r2SCAN ΔSCF on r2SCAN+rVV10 geometries gives a surface Hf atom (bonded to 6 O, and to F of the adsorbate; 3.7 Å below the adsorbate-free surface's top heavy atom) beside intact adsorbed SiF4 on amorphous HfO2 bearing 6.7 fluorine atoms per square nanometer (adsorbed at an areal density of 0.84/nm²) (remark: its lab check passed, but had no case like this; one small patch, and a learned potential made the glass; the surface is metastable, as it has a lower form; its calibration, in a metal, may not carry over; a bond of the surface opens; less sure for a transition metal in a compound) a core-level Hf 4f7/2 binding energy (from the vacuum level of the adsorbate-free surface, calibrated to one measured line) of 22.29 eV.